r²SCAN+rVV10 run on Ge6Si5Ta (P-4m2, #115), under an applied pressure of 6 GPa finished: D(E) averaged from about 0.4 eV below to about 0.4 eV above EF = 0.282 states/eV per atom
Stillinger-Weber (force field) run on CdHg4S5 (I-4m2, #119) (remark: without LO-TO splitting) finished: top zone-centre optical mode = 365 1/cm
PBEsol run on BiSbTe3, isolated sheet finished: cell parameter a = 4.281 angstrom, b = 7.433 angstrom, nearest-neighbor distance averaged over all atoms = 3.018 angstrom, thickness excluding van der Waals radii = 7.459 angstrom
PBEsol run on AsNb4P5Ta2 (Imm2, #44), uniaxially strained by +3% along [001], zero transverse strain finished: E_strained − E_unstrained = 10.97 meV atom⁻¹, uniaxial stress (tension positive) = 7.628 GPa
PET-MAD-S 1.6 (machine-learned potential) run on HfSi8Ti3 (C222, #21), biaxially strained by +2% in the (001) plane finished: V/N = 15 A^3/atom
MACE-MPA-0 (machine-learned potential) run on TiTa3Co8 (P3m1) finished: V/N = 13 A^3/atom
PBEsol run on Ge5SiTa10 (Fmm2, #42), +2.4% biaxial (001) strain at constant perpendicular cell length finished: nearest-neighbor distance averaged over all atoms = 2.640 angstrom, d_min(Ge–first shell) = 2.520 angstrom, maximum distance from Ge to its first-shell neighbors = 3.056 angstrom
PET-MAD-S 1.6 (machine-learned potential) run on CSSc2 (R3m, #160) finished: Hill shear modulus = 19.20 GPa, polycrystalline Young's modulus (Hill) = 53.29 GPa, elastic constant C11 = 118.3 GPa, elastic constant C12 = 60.57 GPa, elastic constant C13 = 49.36 GPa, elastic constant C33 = 158.5 GPa
PET-OMAD-S (machine-learned potential) run on NiSe (Fm-3m, #225) finished: longitudinal wave velocity of the polycrystalline aggregate = 4.756 km/s, speed of sound (shear waves, polycrystal) = 2.128 km/s, Debye temperature derived from elastic moduli = 291.9 K
PBE run on CGeSnTi (Pmm2, #25), biaxially strained by +0.5% in the (001) plane finished: cell parameter a = 3.476 angstrom, b = 3.505 angstrom, c = 6.500 angstrom, theoretical density = 5.268 g cm⁻³, nearest-neighbor distance averaged over all atoms = 2.226 angstrom, d_min(C–first shell) = 2.025 angstrom
PBE run on CoFeVZn (P-43m, #215) finished: net spin moment = 0.0 Bohr magnetons per atom
PBE run on Mg2GeO4 (P-3m1) finished: frequency of the lowest Γ-point optical mode (negative values denote imaginary frequencies) = 122.2 1/cm, mean electronic dielectric constant ε∞ = 3.146, static refractive index n(0) averaged over directions = 1.774, birefringence (ne − no) = 0.072 [experiment: Mg2GeO4 (spinel, Fd-3m): refractive index 1.768 (at 589 nm)]
PBE+D3(BJ) run on Ag3SnP7 (P21/m) finished: calculated direct band gap = 0.663 eV
PBE run on PbPt2S2Te (P-4m2), -0.8% biaxial strain in the (100) plane (remark: doubtful) finished: D(E) averaged from about 0.4 eV below to about 0.4 eV above EF = 0.262 states/eV per atom
PBE run on Au2La2MgSn (P3m1, #156) (remark: without LO-TO splitting) finished: top zone-centre optical mode = 234 1/cm
PBEsol run on AlInSb2 (Pmn2_1, #31) finished: V/N = 32 A^3/atom
PET-OMAD-S (machine-learned potential) run on beta-MoSi2 (P6_222, #180) finished: frequency of the lowest Γ-point optical mode (negative values denote imaginary frequencies) = 184.3 1/cm
PBE run on ErSeTeTl (R3m, #160) finished: E_form = -1.1 eV atom⁻¹
LDA run on AgTl (P4/mmm, #123), with the lattice vectors of AgCd finished: nearest-neighbor distance averaged over all atoms = 2.852 angstrom, ⟨dNN⟩ (Tl site, 12-fold coordination) = 2.920 angstrom
PBEsol run on Hf5InN6 (C2/m, #12) finished: calculated electronic band gap = 0.0 eV
PBEsol run on CdHgSSe (P3m1, #156), -1.6% axial strain in the [0001] direction finished: V/N = 27 A^3/atom
LDA run on GeSe2 (P-3m1) finished: bulk elastic modulus = 42 GPa
PBEsol run on Ba2S3 (I4_1md, #109) (remark: without LO-TO splitting) finished: top zone-centre optical mode = 478 1/cm
r²SCAN run on Na2ReSe4 (P-62m) finished: calculated electronic band gap = 0.0 eV